[DFT (r2SCAN)] MgO (Fm-3m), tensile loading in the [110] direction, uniaxial stress state: d(Mg–O) of the most stretched bond at tensile strain ε = 12.5% = 2.237 angstrom, d(Mg–O) of the most stretched bond at tensile strain ε = 15% = 2.267 angstrom